Simulation summary

Task: estimate the HISS result for V_O defect in amorphous Ga₂O₃ (180-atom model no. 5) (remark: a learned potential made the glass; not checked against measurements).
Answer: activation energy for long-range migration out of the deepest trap site, charge +2 2.55 eV

Q: What does HISS give for oxygen vacancy (V_O) in low-density amorphous InGaZnO₄ (ρ = 4.75 g/cm³) (168-atom model no. 7) (remark: a learned potential made the glass; not checked against measurements)?
A: The activation energy for long-range migration out of the deepest trap site, charge +2 is 1.69 eV.

Task: estimate the HSE06 hybrid DFT result for an O vacancy in amorphous Ga-Zn oxide (Ga:Zn = 1:5) (150-atom sample no. 1) (remark: a learned potential made the glass; not checked against measurements).
Answer: activation energy for long-range migration out of the deepest trap site, charge +2 1.42 eV

Task: estimate the DD-PBE0 result for H interstitial in amorphous In-Zn-O (In:Zn = 1:3) (153-atom model no. 5) (remark: a learned potential made the glass; the activation energy is too high, to judge by measurements; the highest saddle's energy is only estimated).
Answer: activation energy for long-range migration out of the deepest trap site, charge +1 1.45 eV

Q: What does HSE06 (relaxed in HSE06) give for V_O in amorphous In-Ga-Zn-O (In:Ga:Zn = 4:2:3 at. ratio) (168-atom model no. 4) (remark: a learned potential made the glass; not checked against measurements)?
A: The activation energy for long-range migration out of the deepest trap site, charge +2 is 1.31 eV.

Q: What does DD-PBE0 give for interstitial H in amorphous In-Ga oxide (In:Ga = 2:1) (180-atom sample no. 3) (remark: a learned potential made the glass; the activation energy is too high, to judge by measurements)?
A: The activation energy for long-range migration out of the deepest trap site, charge +1 is 1.53 eV.

Q: What does DD-PBE0 give for interstitial H in amorphous In-Ga-Zn oxide (In:Ga:Zn = 1:2:1) (171-atom sample no. 8) (remark: a learned potential made the glass; the activation energy is too high, to judge by measurements)?
A: The activation energy for long-range migration out of the deepest trap site, charge +1 is 1.75 eV.

Task: estimate the HSE06 hybrid DFT result for V_O defect in amorphous In₂O₃ (180-atom model no. 7) (remark: a learned potential made the glass; not checked against measurements; corrected for the glass's own relaxation).
Answer: activation energy for long-range migration out of the deepest trap site, charge +2 1.56 eV

Task: estimate the r2SCAN meta-GGA result for V_O in amorphous In-Ga-Zn-O (In:Ga:Zn = 1:4:1 at. ratio) (174-atom model no. 1) (remark: a learned potential made the glass; not checked against measurements; corrected for the glass's own relaxation; a lower path may be missing).
Answer: activation energy for long-range migration out of the deepest trap site, charge +2 2.05 eV

Q: What does r2SCAN meta-GGA give for interstitial H in amorphous In-Ga-Zn-O with an In:Ga:Zn atomic ratio of 3:1:1 (168-atom model no. 6) (remark: a learned potential made the glass; the activation energy is too high, to judge by measurements)?
A: The activation energy for long-range migration out of the deepest trap site, charge +1 is 1.53 eV.

Task: estimate the DD-PBE0 result for interstitial H in amorphous In-Ga-Zn-O with an In:Ga:Zn atomic ratio of 5:1:6 (averaged over samples) (remark: a learned potential made the glass; the activation energy is too high, to judge by measurements).
Answer: activation energy for long-range migration out of the deepest trap site, charge +1 1.17 eV

Q: What does HSE06 (relaxed in HSE06) give for oxygen vacancy (V_O) in amorphous indium gallium oxide with In:Ga = 1:2 (180-atom model no. 2) (remark: a learned potential made the glass; not checked against measurements; corrected for the glass's own relaxation)?
A: The activation energy for long-range migration out of the deepest trap site, charge +2 is 1.62 eV.

Q: What does r2SCAN meta-GGA give for V_O in amorphous In-Ga-Zn-O (In:Ga:Zn = 1:3:6 at. ratio) (154-atom model no. 3) (remark: a learned potential made the glass; not checked against measurements)?
A: The activation energy for long-range migration out of the deepest trap site, charge +2 is 1.53 eV.

Q: What does HSE06 hybrid DFT give for oxygen vacancy (V_O) in amorphous indium zinc oxide with In:Zn = 1:2 (156-atom model no. 3) (remark: a learned potential made the glass; not checked against measurements)?
A: The activation energy for long-range migration out of the deepest trap site, charge +2 is 1.36 eV.

Task: estimate the DD-PBE0 result for H interstitial in amorphous In-Ga-O (In:Ga = 1:1) (180-atom model no. 3) (remark: a learned potential made the glass; the activation energy is too high, to judge by measurements).
Answer: activation energy for long-range migration out of the deepest trap site, charge +1 1.52 eV

Q: What does HSE06 hybrid DFT give for interstitial H in amorphous In-Ga-Zn-O with an In:Ga:Zn atomic ratio of 10:1:1 (177-atom model no. 5) (remark: a learned potential made the glass; the activation energy is too high, to judge by measurements)?
A: The activation energy for long-range migration out of the deepest trap site, charge +1 is 1.50 eV.